DFT results

Within HSE06+D3(BJ), Mo3NbSe8 (P-6m2, #187) is found to have a calculated E_gap of 0.0 eV.
Within HSE06, B5N3As2 (Imm2, #44) (lattice parameters set to B5N3P2 values) is found to have a calculated E_gap of 0.0 eV.
Within evGW0@r2SCAN, ordered MgS0.2Se0.2Te0.6 (R3m, #160) is found to have a calculated E_gap of 3.2 eV.
ordered Zr2.5Ti0.5Si2 (P4/m, #83) was studied in LDA, where its V/N equals 17 Å³/atom.